First-principles data

Within r²SCAN+rVV10 with independent particles and G0W0's gap, at long wavelengths, monoclinic InHfCl4F (C2/m) is found to have a long-wave birefringence by independent particles of 0.166 and a long-wave refractive index by independent particles of 1.87.
Sn3O4 (Aea2) was studied in r²SCAN with independent particles and HSE06's gap, at long wavelengths, where its long-wave birefringence by independent particles equals 0.066 and its long-wave refractive index by independent particles equals 2.26.